Calculated properties

- hydroxylated rutile SnO$_2$ (110) surface with terminal and bridging OH densities of 4.7 and 4.7 nm⁻² respectively, reaction O-H* + Sn(iPr)(NMe2)3 → O-Sn(iPr)(NMe2)2* + HNMe2 (first ligand exchange), 1.29 nm² slab cell: r2SCAN+rVV10 (remark: sensitive to the slab's thickness) d(H–N) at the TS (bond formed) 1.59 angstrom, d(Sn–O) at the TS (bond formed) 3.48 angstrom, TS bond length of the O–H bond that is cleaved 1.04 angstrom, TS bond length of the Sn–N bond that is cleaved 2.10 angstrom, lower bound on the size of the imaginary frequency along the reaction coordinate at the TS 755 1/cm
- H-terminated Si(100)-(2×1) with one H per dimer atom, reaction Si-H* + SiH2(NMe2)2 → Si-SiH2(NMe2)* + HNMe2 (ligand exchange on a hydrogen-ended surface), periodic cell with a 1.18 nm² cross section: r2SCAN+rVV10 TS bond length of the new H-N bond 1.04 angstrom, d$_{TS}$(Si-Si) for the new bond 3.09 angstrom, TS bond length of the scissile Si-H bond 2.36 angstrom, TS bond length of the scissile Si-N bond 1.90 angstrom
- α-Al$_2$O$_3$(0001) bearing 15.3 bridging OH per nm² (hydroxylated), reaction O-H* + O-Ta(NMe2)4* → (O)2Ta(NMe2)3* + HNMe2 (later ligand exchange; following O-H* + Ta(NMe2)5 → O-Ta(NMe2)4* + HNMe2; the grafted Ta is bonded to one O of the surface), periodic cell with a 1.37 nm² cross section: r2SCAN+rVV10 TS bond length of the new H-N bond 1.20 angstrom, TS bond length of the new Ta-O bond 2.56 angstrom, TS bond length of the scissile O-H bond 1.33 angstrom, TS bond length of the scissile Ta-N bond 2.32 angstrom, lower limit for the imaginary reaction-coordinate frequency of the activated complex 530 1/cm
- monoclinic ZrO$_2$($\bar{1}$11) hydroxylated to 4.5 bridging OH/nm², reaction O-H* + O-Zr(NEt2)3* → (O)2Zr(NEt2)2* + HNEt2 (later ligand exchange; following O-H* + Zr(NEt2)4 → O-Zr(NEt2)3* + HNEt2; the grafted Zr is bonded to two O of the surface), periodic cell with a 1.33 nm² cross section: r2SCAN+rVV10 TS bond length of the new H-N bond 1.39 angstrom, TS bond length of the scissile O-H bond 1.16 angstrom, interatomic Zr-N distance at the TS for the shorter of two bonds that break 2.27 angstrom, interatomic Zr-N distance at the TS for the longer of two bonds that break 3.29 angstrom, lower limit for the imaginary reaction-coordinate frequency of the activated complex 842 1/cm
- α-cristobalite SiO$_2$(101) at a hydroxyl coverage of 4.9 nm⁻² (one OH per silanol Si), reaction Zr-O-H* + Zr(NMe2)4 → Zr-O-Zr(NMe2)3* + HNMe2 (next cycle's ligand exchange; following O-H* + ZrCl4 → O-ZrCl3* + HCl and then O-ZrCl3* + H2O → O-ZrCl2(OH)* + HCl and then O-ZrCl2(OH)* + H2O → O-ZrCl(OH)2* + HCl and then O-ZrCl(OH)2* + H2O → O-Zr(OH)3* + HCl; the grafted Zr is bonded to one O and one OH of the surface), periodic cell with a 1.63 nm² cross section: r2SCAN+rVV10 TS bond length of the new H-N bond 1.53 angstrom, TS bond length of the new Zr-O bond 2.30 angstrom, TS bond length of the scissile O-H bond 1.07 angstrom, TS bond length of the scissile Zr-N bond 2.19 angstrom